Computed values

Within DFT (r2SCAN), carbon-site silicon (SiC) (site 3 of 3) in rhombohedral Ti5RuAlC3 (space group R3m, #160) (sublattice concentration 1/12) is found to have a cell length a of 3.072 Å, a lattice parameter c of 47.51 Å, a mean distance between the dopant and its 6 nearest neighbours of 2.315 Å and a volumetric strain based on volume per atom of 2.598 %. Tellurium-site iodine (ITe) (site 2 of 2) in monoclinic In3GaTe3Se (space group Cm, #8) (I doping level: 8.33%) was studied in DFT (r2SCAN), where its cell length a equals 6.740 Å, its b-axis length equals 12.31 Å, its lattice parameter c equals 7.048 Å, its mean distance between the dopant and its 2 nearest neighbours equals 2.865 Å and its volumetric strain based on volume per atom equals 2.289 %. Within DFT (r2SCAN), rhombohedral KCrSeTe (space group R3m, #160) is found to have a cell length a of 3.989 Å, a lattice parameter c of 23.08 Å, a theoretical density of 4.661 g/cm3, an average nearest-neighbor distance of 2.811 Å and a shortest interatomic contact of 2.638 Å. Within DFT (r2SCAN), orthorhombic Mg4La2IrCu (space group Amm2, #38) is found to have a cell length a of 8.336 Å, a b-axis length of 4.296 Å and a lattice parameter c of 10.31 Å. Within DFT (r2SCAN), selenium-site sulfur (SSe) in triclinic Y6P3TeSe2 (space group P-1, #2) (sublattice concentration 1/6) is found to have a cell length a of 4.054 Å, a b-axis length of 8.249 Å, a lattice parameter c of 9.187 Å, a mean distance between the dopant and its 6 nearest neighbours of 2.931 Å and a volumetric strain based on volume per atom of -0.589 %. Within DFT (PBEsol), orthorhombic WRhCo2 (space group Amm2, #38) is found to have a cell length a of 4.137 Å, a b-axis length of 5.211 Å and a lattice parameter c of 9.038 Å. Ti substituting for Hf in Mg3Hf2 (space group R-3m) (1 in 14) was studied in DFT (r2SCAN), where its cell length a equals 3.184 Å, its lattice parameter c equals 38.38 Å, its mean distance between the dopant and its 12 nearest neighbours equals 3.118 Å and its volumetric strain based on volume per atom equals -0.821 %. Oxygen-site nitrogen (NO) (4-fold site) in monoclinic Rb2Li2ThO4 (space group C2/m, #12) (sublattice concentration 1/16) was studied in DFT (r2SCAN), where its cell length a equals 12.78 Å, its b-axis length equals 3.632 Å, its lattice parameter c equals 6.744 Å, its mean distance between the dopant and its 4 nearest neighbours equals 2.166 Å and its volumetric strain based on volume per atom equals 0.355 %. Within DFT (r2SCAN), silicon-site indium (InSi) in MgSiO3 ilmenite (sublattice concentration 1/8) is found to have a cell length a of 4.817 Å, a lattice parameter c of 13.63 Å, a mean distance between the dopant and its 6 nearest neighbours of 2.090 Å and a volumetric strain based on volume per atom of 4.201 %. Within DFT (r2SCAN), cadmium-site zinc (ZnCd) (6-fold site) in monoclinic Au3Cd5 (space group C2/c, #15) (sublattice concentration 1/20) is found to have a cell length a of 12.03 Å, a b-axis length of 10.77 Å, a lattice parameter c of 5.428 Å, a mean distance between the dopant and its 6 nearest neighbours of 2.687 Å and a volumetric strain based on volume per atom of -0.964 %. Hafnium-site scandium (ScHf) (site 2 of 4) in rhombohedral Hf7C3 (space group R-3m, #166) (sublattice concentration 1/28) was studied in DFT (r2SCAN), where its cell length a equals 3.255 Å, its lattice parameter c equals 55.05 Å, its mean distance between the dopant and its 6 nearest neighbours equals 2.355 Å and its volumetric strain based on volume per atom equals 0.175 %. Rhodium-site platinum (PtRh) in tetragonal U2Rh2In (space group P4/mbm, #127) (Pt doping level: 8.33%) was studied in DFT (PBEsol), where its cell length a equals 7.552 Å, its lattice parameter c equals 3.486 Å, its mean distance between the dopant and its 9 nearest neighbours equals 2.905 Å and its volumetric strain based on volume per atom equals 0.490 %.